MnCl(CO)⁻ + CO⁺ ion-pair channel of gas-phase MnCl(CO)2 under electron impact | r2SCAN-D4//ωB97X-D3(BJ) (remark: not checked against measurements) | thermochemical threshold Eth(0 K): 13.23 eV
a 3-atom Cu cluster on bare WC(0001), ending in W, unreacted with the surface | RPBE (remark: the same calculation in r2SCAN+rVV10 missed its lab check; the heaped form may be barely stable, or a saddle) | energy of the heaped or upright form less the flat-lying form: 1.22 eV
gas-phase reaction SiH3Cl → SiH2Cl + H | r2SCAN-D4//PBE0-D3(BJ) | bond-breaking enthalpy at 298 K: 364.6 kJ/mol
reaction IrO(chd)* → Ir(chd)* + O* on Ir(211), chd: 1,3-cyclohexadiene | r2SCAN+rVV10//rev-vdW-DF2 (remark: this method puts whole depositions too far uphill) | ΔrE for separately adsorbed species: -1.02 eV
bare Ru(0001) versus bare amorphous Al2O3, initial uptake of bis(ethylcyclopentadienyl)ruthenium after the inhibitor (dimethylamino)trimethylsilane (100 Pa; a layer with a one-molecule gap in each cell wherever it stays, which leaves bare Al2O3 with none), precursor pressure of 10 Pa | transition-state theory on optB88-vdW//r2SCAN+rVV10 (no better than guessing on published processes) (remark: r2SCAN+rVV10 missed its lab check on sticking probabilities; first steps on ideal surfaces, not a film's selectivity; one patch of a glass that a learned potential made; this approach missed its lab check on selectivity; uptake on Ru(0001) may be too high; uptake on bare Al2O3 may be too high) | log10 of the uptake rate on Ru(0001) over that on bare Al2O3 (150 °C): 0.0
gaseous ZrBr4, name: zirconium tetrabromide | ωB97X-D3(BJ) | net atomic charge of zirconium in the Hirshfeld scheme: 0.50 e | Hirshfeld partial charge on each bromine atom: -0.12 e
α-quartz SiO2 in P3221, No. 154, Cu-for-Si substitution, charge -2, spin 1/2, about C2 symmetry, nucleus: Cu with 4 O at 1.87 to 1.93 Å, part of the defect and with the most spin | r2SCAN on HSE06 geometries | local spin population from Voronoi analysis: 0.753 electrons
gaseous SbH2(tBu), name: (tert-butyl)dihydridoantimony | binary-encounter-Bethe (BEB) theory on Hartree-Fock orbitals with an ωB97M-V threshold (remark: not checked against measurements) | total electron-impact ionization cross section at 10 eV: 0.367 Å² | total electron-impact ionization cross section at 12 eV: 1.07 Å² | total electron-impact ionization cross section at 15 eV: 2.80 Å² | total electron-impact ionization cross section at 20 eV: 6.48 Å² | total electron-impact ionization cross section at 30 eV: 11.7 Å² | total electron-impact ionization cross section at 50 eV: 15.5 Å²
amorphous form of Ga2O3, Ga atom (bonded to 5 O; to 4 O without the defect; 3.92 Å from the defect) at interstitial H (charge -1; as H on metal; nearest metals Ga at 1.6 Å, Ga at 1.9 Å, Ga at 2.8 Å, Ga at 2.9 Å and Ga at 2.9 Å) | r2SCAN (remark: such values missed their lab check; a learned potential made the glass; usually not the lowest form at this charge) | ⁷¹Ga quadrupolar coupling constant C_Q: -10.5 MHz | ηQ: 0.77
the gas-phase dissociative electron attachment e⁻ + GeCl2(OMe) → GeCl2⁻ + OCH3 | CCSD(T)//ωB97X-D3(BJ) (remark: not checked against measurements) | thermochemical threshold Eth(0 K): 0.32 eV
PH2 adsorbed on Ni/Si-terminated NiSi(111) | optB88-vdW//rev-vdW-DF2 (remark: the same calculation in rev-vdW-DF2 missed its lab check) | formation energy w.r.t. PH3(g) + H2(g): -1.01 eV
freestanding (110)-oriented rutile GeO2 (P42/mnm) film 4 cation layers thick, double-sided adsorption, 5 H2O per side per (2×1) cell of 36 Å² | r2SCAN+rVV10 (remark: not checked against measurements) | average bond length of surface OH bridging 2 metal atoms: 1.93 Å | avg. OH Bader charge (at the surface, bound to 2 cations): -0.64 e | average charge from Bader analysis for surface H2O not attached to any cation: 0.00 e | ⟨dM–H2O⟩ for 1-coordinate surface H2O: 1.96 Å | ⟨q_Bader⟩ of μ_1-H2O at the surface: 0.04 e
bare Cu(111), C atom (in C6H16NSi; bonded to H, N and 2 C; one of 2 alike) of reacted SiH3(NiPr2) (split into C6H16NSi (on Cu) and H (on Cu)), coverage 1.14 per nm² | RPBE ΔSCF on r2SCAN+rVV10 geometries (remark: its lab check passed, but had no case like this; other products may be lower; the hole is probably overscreened in this small cell; a charge-transfer final state, so the main line may lie higher) | EB(C 1s) (EF = 0, calibrated to one experimental line): 286.12 eV
amorphous InGaZnO4 with a low mass density of 5.53 g cm⁻³, O atom (bonded to 2 In and 1 Ga; 2.82 Å from the defect) at an O vacancy (charge 0; the missing O was bonded to 2 In and 1 Ga; nearest metals In at 1.5 Å, In at 2.0 Å, Ga at 2.9 Å, Ga at 3.2 Å and In at 3.2 Å) | r2SCAN (remark: such values missed their lab check; a learned potential made the glass) | ¹⁷O quadrupole coupling constant (C_Q): 4.37 MHz | ηQ: 0.43
Mo2OsB2 in Pnnm, No. 58, structure optimized with r2SCAN, axes chosen so that b > a > c | LAK | areal ballistic conductance for transport normal to the (111) plane: 0.692 ×10¹⁵ S/m²
one F atom replacing one Si atom 4.6 Å under the Si-terminated (111) face of NiSi2, F shifts off the site during geometry optimization | RPBE on rescaled rev-vdW-DF2 geometries (remark: the same calculation in rev-vdW-DF2 missed its lab check on pure metals) | incorporation energy of F in place of Si (F supplied by gaseous HF minus ½ H2, displaced atom going to crystalline Si): 1.99 eV